Within DFT-r2SCAN, an O atom (bonded to 2 Ga and 1 Zn; 3.48 Å from the defect) at interstitial H (charge +1; as a hydroxyl; nearest metals Ga at 2.4 Å, Zn at 2.5 Å, Zn at 2.7 Å, Zn at 2.7 Å and Zn at 3.2 Å) in low-density amorphous InGaZnO4 (4.75 g/cm³) (remark: not checked against measurements; a learned potential made the glass; without the cell's charged background, about 0.2 eV higher per unit of positive charge; with the core hole its sign may differ) is found to have an initial-state O 1s binding-energy shift (relative to its element's mean in the defect-free film) of 0.59 eV and an initial-state O 1s binding-energy shift (relative to the same atom without the defect) of 0.29 eV. Within r²SCAN ΔSCF on r²SCAN+rVV10 geometries, a C atom (in C8H26N4Sn; bonded to 3 H and N; one of 8 alike) of reacted Sn(NMe2)4 (turned into C8H26N4Sn (with H2 from the slab, on O)) on (0001)-oriented crystalline SiO2 (α-quartz) with 9.7 geminal surface hydroxyls per nm² (adsorbed at a surface density of 0.70 × 10¹⁴ per cm²) (remark: its lab check passed, but had no case like this; other products may be lower) is found to have a core-level C 1s binding energy (from the vacuum level of the adsorbate-free surface, calibrated to one measured line) of 291.61 eV. Within a mean-field microkinetic model on rev-vdW-DF2 (worse than guessing on published processes), Ir growth on the Ir(111) surface by thermal ALD with Ir(acac)3/O2/CH3OH cycles (doses: 10 Pa for 2 s then 100 Pa for 10 s then 100 Pa for 10 s, with 5 s purges, acac: acetylacetonate) (remark: this model missed its lab check; the model has no sink for the precursor's carbon, so any that stays limits growth; rests on which adsorbates are assumed to crowd each other; the precursor may go on decomposing, so the real window may end far lower; the film may be impure) is found to have a lowest temperature of the ALD window (scanned from 50 to 400 °C) of 250 °C. the gas-phase dissociative electron attachment e⁻ + Ru(allyl)I → RuI⁻ + allyl was studied in CCSD(T)//ωB97X-D3(BJ) (remark: not checked against measurements), where its thermochemical threshold energy at 0 K equals 1.59 eV. The reaction BuCHCH2 → C6H11* + H* (by C-H scission; BuCHCH2 = 1-hexene) on pristine W(110) (1.13 nm² supercell, gas pressure 10 Pa) was studied in transition-state theory on rev-vdW-DF2//r²SCAN+rVV10 (remark: this method missed its lab check on sticking probabilities), where its Arrhenius activation energy of the reaction from the adsorbed state (250 °C) equals 0.17 eV, its log10 of the rate constant of the reaction from the adsorbed state in s⁻¹ (250 °C) equals 11.5, its log10 of the reverse rate constant in s⁻¹ (250 °C) equals 7.7 and its log10 of the reaction probability per collision (250 °C) equals 0.0. CH3 adsorbed on C54-TiSi2(111) with Si termination was studied in detailed balance with unit sticking on RPBE//rev-vdW-DF2 (remark: the same calculation in rev-vdW-DF2 missed its lab check on binding energies), where its log10 of the desorption rate constant in s⁻¹ (200 °C) equals -0.6, its log10 of the desorption rate constant in s⁻¹ (300 °C) equals 2.3 and its log10 of the desorption rate constant in s⁻¹ (400 °C) equals 4.4. Within DFT-r2SCAN, m-phase Hf0.5Zr0.5O2 (P21/c) with a titanium content of 6.25% of all cations (εxx = εyy = -1% referred to the polar phase's (111) plane, this phase's own lowest-energy orientation, one SQS realization, Hf15Zr15Ti2O64) (remark: not checked against measurements; the monoclinic phase is strongly distorted) is found to have a shortest edge of the pseudocubic cell of 5.055 Å, a middle edge of the pseudocubic cell of 5.164 Å and a longest edge of the pseudocubic cell of 5.385 Å. Within rev-vdW-DF2, MoCl2 on the (110) surface of molybdenum (remark: this method missed its lab check) is found to have a formation energy (against Mo(s), HCl(g) and H2(g)) of -2.91 eV. the gas-phase reaction Ca(MeCp)2 → Ca(MeCp) + MeCp was studied in CCSD(T)//PBE0-D3(BJ) (remark: not checked against measurements), where its bond dissociation enthalpy at 298 K equals 382.5 kJ/mol. 90° Shockley partial dislocation with an Cl interstitial in cubic elemental silicon [Fd-3m, cubic] (Burgers vector 1/6⟨112⟩, line along ⟨110⟩, glide plane (111), core structure: glide set, with the double-period reconstruction, one defect per 15.4 Å of line) was studied in HSE06 on r²SCAN geometries (remark: the same calculation in r2SCAN missed its lab check), where its binding energy to the dislocation (positive if they attract, Fermi level 0.09 eV above the valence band) equals 1.75 eV and its binding energy to the dislocation (positive if they attract, Fermi level 0.97 eV above the valence band) equals 1.96 eV. The Ge-O pair (Ge(Si)–O(N)) in β-trisilicon tetranitride [P63/m, hexagonal] (charge +1, on the N site with 3 Si at 1.73 Å, atom: Ge with 3 N at 1.79 Å and 1 O at 1.93 Å, part of the defect) was studied in HSE06 ΔSCF on r²SCAN geometries (remark: such values missed their lab check), where its core-level Ge 2p binding-energy shift (relative to Ge on Si's site at charge 0) equals 1.31 eV. thermal ALD of CoSi2 on its own Si-terminated (111) facet with Co(iPr2DAD)2 in the first half-cycle and SiH3CH3 in the second (doses: 10 Pa for 2 s then 100 Pa for 10 s, with 5 s purges, iPr-dad: 1,4-diisopropyl-1,4-diazabutadiene) was studied in a mean-field microkinetic model on rev-vdW-DF2 (worse than guessing on published processes) (remark: this model missed its lab check; growth from the precursor alone may be false; the model has no sink for the precursor's carbon, so any that stays limits growth; no growth of CoSi2, with solid C favoured; that may be false, as this functional puts deposition too far uphill; not yet steady), where its net Co growth per cycle (200 °C) equals 0.00 atoms/nm² and its net Si growth per cycle (200 °C) equals 0.00 atoms/nm².